Simulation summary

According to GGA-PBE, cubic YGe2TaO6 [Fm-3m, #225] (remark: doubtful) has a hole effective mass (harmonic mean over directions) of 1.659 m0.
According to GGA-PBEsol, MgZn4S3Se2 [R3m] (-1.6% biaxial strain in the (0001) plane) has a hole effective mass (harmonic mean over directions) of 0.356 m0, a strain energy of 4.867 meV per atom and an average in-plane stress (tensile positive) of -2.201 GPa.
According to GGA-PBEsol, tetragonal NaMnAs [P4/nmm, #129] ((110) in-plane biaxial strain of -1.2%) (remark: doubtful: the gap is so narrow that the bands may be inverted) has a hole effective mass (harmonic mean over directions) of 0.377 m0.
According to GGA-PBEsol, YSc2AlN4 [Cmme] (remark: doubtful: the gap is so narrow that the bands may be inverted) has a hole effective mass (harmonic mean over directions) of 0.366 m0.
According to r²SCAN, Ba3SrTa2O9 [P63/mmc] (-2.4% biaxial strain in the (10-10) plane, other dimensions held) has a hole effective mass (harmonic mean over directions) of 2.739 m0.
At the GGA-PBE level, tetragonal SrPbTi2O6 [I-42m, #121] (remark: doubtful) shows a hole effective mass (harmonic mean over directions) of 1.053 m0.
According to GGA-PBEsol, monoclinic SnSiO4 [P2, #3] has a hole effective mass (harmonic mean over directions) of 5.327 m0.
According to r²SCAN, YCl3 [P63/m] (-2.4% uniaxial strain along [0001], other dimensions held) (remark: doubtful) has a hole effective mass (harmonic mean over directions) of 1.246 m0.
At the GGA-PBE level, BaAg2GeS4 [I-42m] shows a hole effective mass (harmonic mean over directions) of 0.559 m0.
At the r²SCAN level, monoclinic PbCd5S2Se4 [Cm, #8] (uniaxial strain ε = -0.75% along [010]) (remark: doubtful) shows a hole effective mass (harmonic mean over directions) of 1.123 m0.
According to GGA-PBEsol, orthorhombic Pb2ZrSnO6 [Amm2, #38] (+2% biaxial (001) strain at constant perpendicular cell length) (remark: doubtful) has a hole effective mass (harmonic mean over directions) of 1.579 m0 and a strain energy of 10.15 meV per atom.
According to GGA-PBEsol, trigonal Sc2GeSb2Se7 [P-3m1, #164] has a hole effective mass (harmonic mean over directions) of 0.715 m0.
According to GGA-PBEsol, Ga5BiAl2O12 [R3] has a hole effective mass (harmonic mean over directions) of 2.815 m0.
At the r²SCAN level, rhombohedral Sc3AlO6 [R3, #146] (remark: doubtful) shows a hole effective mass (harmonic mean over directions) of 1.376 m0.
According to LDA, trigonal TiSiO4 [P-3m1, #164] (remark: doubtful) has a hole effective mass (harmonic mean over directions) of 1.063 m0.
At the WC level, orthorhombic Hf3ZrO8 [Pmm2, #25] ((100) in-plane biaxial strain of +0.75%) shows a hole effective mass (harmonic mean over directions) of 1.171 m0.
At the r2SCAN+D3(BJ) level, BiAsSe2Te [R3m] shows a hole effective mass (harmonic mean over directions) of 0.154 m0.
According to vdW-DF-cx, rhombohedral LiSbTe2 [R-3m, #166] has a hole effective mass (harmonic mean over directions) of 0.583 m0.
According to GGA-PBEsol, hexagonal La2O3 [P-3m1, #164] ((0001) in-plane biaxial strain of +3%) has a hole effective mass (harmonic mean over directions) of 1.642 m0, a strain energy of 18.80 meV per atom and an average in-plane stress (tensile positive) of 6.142 GPa.
At the GGA-PBEsol level, tetragonal Cs2PbSnCl6 [P4/m, #83] (uniaxial strain ε = -3% along [110]) shows a hole effective mass (harmonic mean over directions) of 0.177 m0, a strain energy of 4.100 meV per atom and a uniaxial normal stress (compression negative) of -1.138 GPa.
According to mBJ, orthorhombic Ag2SO4 [Fddd] (-3% biaxial strain in the (100) plane) (remark: doubtful) has a hole effective mass (harmonic mean over directions) of 2.097 m0.
According to RPBE, monoclinic YAlN2 [C2, #5] has a hole effective mass (harmonic mean over directions) of 0.482 m0.
At the GGA-PBE level, tetragonal Sr2HfZrO6 [P4/mbm, #127] (+2.4% biaxial (001) strain at constant perpendicular cell length) (remark: doubtful) shows a hole effective mass (harmonic mean over directions) of 2.268 m0.
According to GGA-PBE, rhombohedral CsIF2 [R-3m, #166] has a hole effective mass (harmonic mean over directions) of 1.886 m0.
According to rVV10, orthorhombic BN [Fmm2, #42] (uniaxial strain ε = +1.2% along [100]) has a hole effective mass (harmonic mean over directions) of 0.946 m0, a strain energy of 3.183 meV per atom and a uniaxial normal stress (compression negative) of 9.566 GPa.
At the r²SCAN level, hexagonal LaBaPI2 [P-6m2, #187] (pressure: 6 GPa) (remark: doubtful: the gap is so narrow that the bands may be inverted) shows a hole effective mass (harmonic mean over directions) of 0.238 m0.
According to GGA-PBE, monoclinic Na5LiF6 [C2/m, #12] (ε = -1.5% along [100], all other strain components zero) (remark: doubtful) has a hole effective mass (harmonic mean over directions) of 2.574 m0.
According to PBEsol+D3(BJ), a 2D form of BiSbS3 (ε_biax = +1.5% in plane) (remark: doubtful) has a hole effective mass (harmonic mean over directions) of 0.984 m0.
According to GGA-PBEsol, a 2D form of Al2SeS has a hole effective mass (harmonic mean over directions) of 2.448 m0 and an average in-plane Young's modulus Y2D of 76.43 N/m.
According to LDA, orthorhombic HfSi2O6 [C222, #21] (under +3.6% shear between [100] and [010]) (remark: doubtful) has a hole effective mass (harmonic mean over directions) of 1.931 m0.
At the GGA-PBEsol level, hexagonal Cu2InAlO4 [P-6m2, #187] (pressure: 6 GPa) (remark: doubtful: the differences between the cells may be largely numerical noise or rounding) shows a hole effective mass (harmonic mean over directions) of 1.327 m0.
At the GGA-PBEsol level, rhombohedral MgCdSe2 [R3m, #160] (pressure: 4.5 GPa) shows a hole effective mass (harmonic mean over directions) of 0.315 m0.